Calculated properties

According to DFT-r2SCAN, cubic Pt9Rh3Y4 (Pm-3m) has a bulk elastic modulus of 179 GPa.
According to DFT-r2SCAN, the hexagonal GaLiSn (11-20) surface (P63mc) has a work function Φ of 3.91 eV.
According to DFT-HSE06, monoclinic Al2BCuGeN8Si2Zn (P2) has a theoretical bandgap of 3.65 eV.
At the r2SCAN+rVV10 level, rhombohedral KNa3Pb4Se4Te2 (R-3m) shows an E_f of -0.83 eV atom⁻¹.
At the DFT-r2SCAN level, delafossite AgFeO2 (R-3m) shows a volumetric mass density of 6.57 g/cm3, an E_hull (compound itself excluded from the hull) of -6 meV/atom and a cohesive energy (E_coh) of 4.42 eV atom⁻¹. Experimentally, it has a density of 6.39 g/cm³ (delafossite, single crystal, Berman balance in toluene).
At the DFT-r2SCAN level, ScNbNi6 (P-6m2) shows a bulk elastic modulus of 198 GPa.
At the r2SCAN, against HSE06's band edges level, Ba-site K in hexagonal Ba2GaNbO6 (P63/mmc) shows a distance of the deepest charge transition level from the closer band edge of 0.80 eV and an E_A − E_V of the dopant of 0.80 eV.
According to r2SCAN+U, ZnV7O16 (P-4) (remark: the magnetic order is undecided) has a magnetic moment of 0.21 μB/atom.
According to DFT-PBEsol, Cs3LaIrO6 (R-3c) has an elastic shear modulus of 22 GPa and a Young's modulus of elasticity of 56 GPa.
At the r2SCAN+rVV10 level, the cubic AsTc2V (311) surface (Fm-3m) shows a surface energy γ of 2.51 J/m².
According to DFT-r2SCAN, an interstitial H atom in cubic AsCuMg (F-43m) has a binding energy for single-H insertion of -1.57 eV, a ΔV_rel(H_i) of 9.5 Å3 and a change in total magnetic moment of the cell on adding one H atom of 0.00 μB.
According to r2SCAN+rVV10, monoclinic Al2Li8S16SbVZn4 (P2) has a magnetic moment of 0.00 μB/atom.
According to DFT-r2SCAN, the orthorhombic F4O4SSr3 (011) surface (Pmma) has a surface energy γ of 0.49 J/m².
According to a learned potential, on slabs that it relaxed and DFT didn't, tetragonal O11P2W2 (P42/m) has an area-weighted surface energy of the Wulff shape (MLIP-relaxed slabs, no DFT relaxation) of 0.63 J/m², an area fraction of the dominant facet family in the Wulff shape (MLIP-relaxed slabs, no DFT relaxation) of 78 %, a flatness of the Wulff polyhedron based on surface slabs relaxed only with a machine-learned force field of 1, a Wulff shape elongation (MLIP-relaxed slabs, no DFT relaxation) of 2.77 and a sphericity of the equilibrium crystal shape from slabs relaxed with a machine-learning potential rather than DFT of 0.77.
According to DFT-r2SCAN, the monoclinic CaO9Si4 (100) surface (C2) has a VBM depth below vacuum of 6.93 eV.
According to DFT-PBEsol, hexagonal Cs7Ir6LaO21 (P63/mmc) has an atomic volume of 17.3 Å^3/atom.